formula, symmetry, system, functional, volume [A^3/atom]
CuZnMg2O4, "P-6m2, hexagonal", (2+2) SL, SevenNet-0 (machine-learned potential), 11.4
YLaGe4, "P6/mmm, hexagonal", (2+2) SL, r2SCAN, 22.9
Pd2GeSi, Pmc21, -, PBE, 15.8
LaYLuAlO6, R3, 1 + 1 superlattice, SevenNet-0 (machine-learned potential), 13.6
Hf2MoWN4, P-6m2, 2 + 2 superlattice, PBE, 10.9
Ga4N2AsP, "P21, monoclinic", (2+2) SL, PET-OMAD-S (machine-learned potential), 15.7
NbW, P4/mmm, 3 + 3 superlattice, PBE+SOC, 17.0
NiCoFe2Mn2, "P4mm, tetragonal", (2+2) SL, PET-OMat-S (machine-learned potential), 11.7
PtSnSe2S2, "P21/m, monoclinic", (2+2) SL, rev-vdW-DF2, 22.5
tungsten sulfoselenide (WSeS), "P-6m2, hexagonal", (4+4) SL, LDA, 18.2
Sn2Cd2SSe2Te, "Pmm2, orthorhombic", (4+4) SL, PBEsol, 24.8
SnSi2, I41/amd, -, PBEsol, 24.4